When HfTiVSi6 (Cm) is calculated with DFT-PBEsol, the density of electronic states g(E) within roughly 0.2 eV on either side of the Fermi level is 0.482 states/eV per atom, the polycrystalline shear modulus in the Voigt-Reuss-Hill approximation is 106.5 GPa, the isotropic Young's modulus in the Voigt–Reuss–Hill (VRH) scheme is 259.2 GPa, the Poisson's ratio (Voigt–Reuss–Hill average) is 0.217, the polycrystalline longitudinal sound velocity is 7.099 km s⁻¹ and the S-wave velocity of the polycrystalline material is 4.268 km s⁻¹.
When Cl5ORb2W (I4mm) is calculated with DFT-PBEsol, the density of electronic states g(E) within roughly 0.2 eV on either side of the Fermi level is 0.414 states/eV per atom.
We ran DFT (LDA) on SeTiY (P4/nmm) and found that its density of electronic states g(E) within roughly 0.2 eV on either side of the Fermi level is 1.098 states/eV per atom, its spin polarisation near the Fermi level is -29.00 % and its largest single-site spin moment (m_max) is 0.211 μ_B.
We ran WC on Au2Ge2HfY (P-3m1) and found that its density of electronic states g(E) within roughly 0.2 eV on either side of the Fermi level is 0.569 states/eV per atom.
We ran DFT (LDA) on TiPdCu2 (Pmmn) and found that its density of electronic states g(E) within roughly 0.2 eV on either side of the Fermi level is 0.642 states/eV per atom.
We ran DFT (r2SCAN) on Al3Pd5 (Cmmm) (at the lattice parameters of Ni5Al3) and found that its density of electronic states g(E) within roughly 0.2 eV on either side of the Fermi level is 0.261 states/eV per atom.
When FeHfInIr (F-43m) is calculated with AM05, the density of electronic states g(E) within roughly 0.2 eV on either side of the Fermi level is 0.276 states/eV per atom and the mean magnitude of the group velocity on the Fermi surface is 2.419 10⁵ m/s.
We ran r²SCAN+rVV10 on LaZnGa (Ima2) (on the lattice of LaZnAl) and found that its density of electronic states g(E) within roughly 0.2 eV on either side of the Fermi level is 0.364 states/eV per atom.
We ran DFT (LDA) on Fe8In (I4/mmm) and found that its density of electronic states g(E) within roughly 0.2 eV on either side of the Fermi level is 1.007 states/eV per atom, its spin polarisation near the Fermi level is -23.04 % and its largest single-site spin moment (m_max) is 2.386 μ_B.
When PtRu (P4/mmm) (+6.75% shear deformation between [100] and [001]) is calculated with DFT (r2SCAN), the density of electronic states g(E) within roughly 0.2 eV on either side of the Fermi level is 1.381 states/eV per atom, the mean magnitude of the group velocity on the Fermi surface is 4.824 10⁵ m/s, the E(ε) − E(0) is 42.56 meV/atom and the shear stress τ is 13.85 GPa.
When In4N3Sb (P3m1) (at the lattice parameters of In4N3As) is calculated with r²SCAN+D3(BJ), the density of electronic states g(E) within roughly 0.2 eV on either side of the Fermi level is 0.207 states/eV per atom.
We ran r²SCAN+rVV10 on MnNb3Ta2 (R-3m) and found that its density of electronic states g(E) within roughly 0.2 eV on either side of the Fermi level is 0.475 states/eV per atom.
We ran hybrid DFT (HSE06) on Ta5Ge (Cmmm) (on the lattice of Ta5Sn) and found that its density of electronic states g(E) within roughly 0.2 eV on either side of the Fermi level is 0.449 states/eV per atom.
When beta-W ((110) biaxial strain, ε = -1.2%) is calculated with DFT-PBEsol, the density of electronic states g(E) within roughly 0.2 eV on either side of the Fermi level is 0.313 states/eV per atom, the E(ε) − E(0) is 7.699 meV/atom and the half-trace of the in-plane stress tensor (compression negative) is -6.509 GPa.
We ran HSE12s on HfMoS3Te (P3m1) (at 3 gigapascals) and found that its density of electronic states g(E) within roughly 0.2 eV on either side of the Fermi level is 0.462 states/eV per atom.
When ordered W0.125Mo0.875 (Cmmm) is calculated with vdW-DF2, the density of electronic states g(E) within roughly 0.2 eV on either side of the Fermi level is 0.560 states/eV per atom.
We ran r²SCAN+rVV10 on SeTeTi (P6_3mc) and found that its density of electronic states g(E) within roughly 0.2 eV on either side of the Fermi level is 0.389 states/eV per atom.
When CTaTi (P31m) is calculated with hybrid DFT (HSE06), the density of electronic states g(E) within roughly 0.2 eV on either side of the Fermi level is 0.431 states/eV per atom.
We ran BLYP on Al6Cu2LaY (Amm2) (at the lattice parameters of LaYCu2In6) and found that its density of electronic states g(E) within roughly 0.2 eV on either side of the Fermi level is 0.316 states/eV per atom.
We ran hybrid DFT (HSE06) on AlAsGaN (P222_1) (+2% (010) biaxial strain, out-of-plane dimension fixed) (remark: doubtful: the average over energy may be far from the value at the Fermi level itself, and can even change the other way) and found that its density of electronic states g(E) within roughly 0.2 eV on either side of the Fermi level is 0.051 states/eV per atom.
When Pd5In (P-6m2) is calculated with hybrid DFT (HSE06), the density of electronic states g(E) within roughly 0.2 eV on either side of the Fermi level is 0.830 states/eV per atom.
When YHfAg4 (Cmmm) is calculated with DFT-PBEsol, the density of electronic states g(E) within roughly 0.2 eV on either side of the Fermi level is 0.358 states/eV per atom, the polycrystalline shear modulus in the Voigt-Reuss-Hill approximation is 41.14 GPa, the isotropic Young's modulus in the Voigt–Reuss–Hill (VRH) scheme is 109.9 GPa, the Drude ħω_p (rms average over x, y and z) is 3.118 eV, the product of resistivity and electron mean free path, averaged over directions is 26.18 10⁻¹⁶ Ω m² and the Poisson's ratio (Voigt–Reuss–Hill average) is 0.336.
We ran MS1 on Ir3Si (I4/mcm) and found that its density of electronic states g(E) within roughly 0.2 eV on either side of the Fermi level is 0.505 states/eV per atom.
When C5NbSi3Ta (P3m1) is calculated with hybrid DFT (HSE06) (remark: doubtful: the average over energy may be far from the value at the Fermi level itself, and can even change the other way), the density of electronic states g(E) within roughly 0.2 eV on either side of the Fermi level is 0.255 states/eV per atom.
When CoNiZnZr (F-43m) ([111] axis strained uniaxially by +1%) is calculated with MS-B86bl, the density of electronic states g(E) within roughly 0.2 eV on either side of the Fermi level is 0.843 states/eV per atom and the mean magnitude of the group velocity on the Fermi surface is 2.940 10⁵ m/s.
When MoO2 (P42/mnm) (on the lattice of VO2) is calculated with LAK, the density of electronic states g(E) within roughly 0.2 eV on either side of the Fermi level is 0.527 states/eV per atom.
When MoTaN (P4/nmm) is calculated with WC, the density of electronic states g(E) within roughly 0.2 eV on either side of the Fermi level is 0.562 states/eV per atom.
When AsGa2N (R3m) is calculated with SCAN, the density of electronic states g(E) within roughly 0.2 eV on either side of the Fermi level is 0.114 states/eV per atom.
When alpha-C2Y ([110] axis strained uniaxially by -1%) is calculated with DFT-PBEsol, the density of electronic states g(E) within roughly 0.2 eV on either side of the Fermi level is 0.253 states/eV per atom, the mean magnitude of the group velocity on the Fermi surface is 9.364 10⁵ m/s, the E(ε) − E(0) is 0.968 meV/atom and the applied uniaxial stress (σ > 0 for tension) is -2.334 GPa.
We ran N12 on AsCuGeP (R3m) and found that its density of electronic states g(E) within roughly 0.2 eV on either side of the Fermi level is 0.340 states/eV per atom and its mean magnitude of the group velocity on the Fermi surface is 5.490 10⁵ m/s.
We ran DFT (r2SCAN) on AuIn3Sb4 (I-42m) and found that its density of electronic states g(E) within roughly 0.2 eV on either side of the Fermi level is 0.502 states/eV per atom.
We ran optB88-vdW on HfMoC (Fmmm) and found that its density of electronic states g(E) within roughly 0.2 eV on either side of the Fermi level is 0.554 states/eV per atom.